We ran HSE06 hybrid DFT on ordered PbS0.2Se0.2Te0.6 [No. 107] and found that its theoretical band gap is 0.91 eV.
When AlB5N6 [No. 187] is calculated with r2SCAN+D3(BJ), the theoretical band gap is 3.94 eV.
We ran optB86b-vdW on monoclinic aluminum orthoniobate [No. 12] (+1.5% biaxial strain in the (100) plane) and found that its theoretical band gap is 3.43 eV.
We ran SCAN on Ge2SbAsTe5 [No. 156] (-2.4% uniaxial strain along [1-100]) (remark: doubtful: the gap is so narrow that the bands may be crossed or inverted) and found that its theoretical band gap is 0.06 eV.
We ran AM05 on HfNbSe4 [P2/m] (at 2 GPa) and found that its theoretical band gap is 0.00 eV.
When ordered FeCuIn0.5Al0.5 [No. 187] (at 2.5 GPa) is calculated with PW91, the theoretical band gap is 0.00 eV.
When wurtzite BP [P63mc] is calculated with HSE06@PBE, the theoretical band gap is 1.77 eV. As measured, BP (F-43m) has a band gap of 2.0 eV (298 K).
We ran PBE+D3(BJ) on Ca3Ga2O5Cl2 [I4/mmm] (+2% uniaxial strain along [110]) and found that its theoretical band gap is 2.47 eV.
When Hf3ZrS3Se5 [P3m1] is calculated with DFT-LDA (remark: doubtful: the gap is so narrow that the bands may be crossed or inverted), the theoretical band gap is 0.08 eV.
We ran WC on RuNiCuAl [No. 99] and found that its theoretical band gap is 0.00 eV.
When ordered Sc0.5In0.5N [No. 123] (-1.5% uniaxial strain along [100], other dimensions held) is calculated with HSE06 hybrid DFT, the theoretical band gap is 1.74 eV.
We ran r2SCAN+rVV10 on B2 CoFe [No. 221] (-2% biaxial strain in the (001) plane) and found that its theoretical band gap is 0.00 eV. When unstrained CoFe (phase not stated) is measured, the band gap is 0 eV (metallic, no gap).
When Co3Pt2Cu3 [No. 115] (+2.25% uniaxial strain along [001], other dimensions held) is calculated with BLYP, the theoretical band gap is 0.00 eV.
We ran revPBE on MoGa4 [No. 71] (at 8 GPa) and found that its theoretical band gap is 0.00 eV.
We ran DFT (PBE) on In2Al2NSb3 [No. 160] and found that its theoretical band gap is 0.00 eV.
We ran GW (G0W0 from PBE) on rock-salt strontium monosulfide (at 1.5 GPa) and found that its theoretical band gap is 4.02 eV. In experiments on SrS (face-centred cubic, Fm-3m) at ambient pressure, the band gap is 4.3 eV.